Calculated properties

formula; system; theory; remark; base-10 logarithm of the per-site net rate in s⁻¹ at 250 °C, assuming no competing reactions; base-10 logarithm of the per-site net rate in s⁻¹ at 400 °C, assuming no competing reactions; base-10 logarithm of the per-site net rate in s⁻¹ at 550 °C, assuming no competing reactions
OH-terminated amorphous SiO2 (4.1 OH nm⁻²); "reaction O-H* + MoO2Cl2 → O-MoO2Cl* + HCl at a full inhibitor layer of 1,3-diisopropylimidazol-2-ylidene (bound by IiPr + H* → C9H17N2*; 0.7 per nm²), 10 Pa gas pressure, 1.45 nm² cell"; transition-state theory on HSE06-D3(BJ)//r2SCAN+rVV10; "not checked against measurements; from a constrained structure, not a true saddle; one patch of a glass that a learned potential made; the slab has a lower form; with estimated vibrations"; 3.5; 3.7; 3.1